Calculated properties

With r2SCAN meta-GGA, we obtain for CsKS in P42/mmc, no. 131 (cell parameters taken from CsRbS) (remark: without LO-TO splitting) a highest Γ-point phonon frequency of 168 cm-1.
Calculations on BAlAs2 in Pmm2, no. 25 ((001) in-plane biaxial strain of -3%) with DFT (PBEsol) yield a lowest ω_opt(Γ) (< 0 if imaginary) of 51.00 cm-1.
Calculations on ZnSiN2 in R3m, no. 160 ((10-10) in-plane biaxial strain of -0.5%) with r2SCAN+D3(BJ) yield a c of 15.42 Å, a mass density of 4.898 g/cm^3, an average nearest-neighbor distance of 1.766 Å, a shortest Si–X distance (X in the first shell) of 1.638 Å, a maximum first-shell bond length around silicon of 1.638 Å and a relative change in the (10-10) interplanar spacing of 0.356 %.
Calculations on BaCaZnBiAs in Cmc21 with WC (remark: doubtful: it includes the strain energy of another functional's geometry) yield a formation energy per atom of -0.85 eV atom⁻¹.